Mo5B6 (space group Cmmm), substitutional vanadium impurity at the Mo site (site 1 of 3), 20% V doping | WC | density of states within about 0.4 eV of the Fermi level: 0.420 states/eV per atom
TiGaAl (space group I-4m2), substitutional Ni impurity at the Al site (next to 8 Al and 4 Ti), substituted fraction x = 1/8 | PBE | density of states within about 0.4 eV of the Fermi level: 0.464 states/eV per atom
BaNbS3 (space group P63/mmc) | r2SCAN+SOC (remark: doubtful) | density of states within about 0.4 eV of the Fermi level: 0.247 states/eV per atom
ZrMoS4 (space group P-6m2) | PBE+D3(BJ) | density of states within about 0.4 eV of the Fermi level: 0.185 states/eV per atom
ruthenium (space group Fm-3m) | PBE+SOC | density of states within about 0.4 eV of the Fermi level: 1.139 states/eV per atom
ordered Ba0.25Sr0.75 (space group Fm-3m) | WC | density of states within about 0.4 eV of the Fermi level: 1.421 states/eV per atom
WGeSi (space group I4mm), As substituting for Ge, 1 in 9 | PBEsol | density of states within about 0.4 eV of the Fermi level: 0.210 states/eV per atom
CuAlSnO4 (space group Imma) | LDA | density of states within about 0.4 eV of the Fermi level: 0.297 states/eV per atom | largest spin moment on one atom: 0.000 μB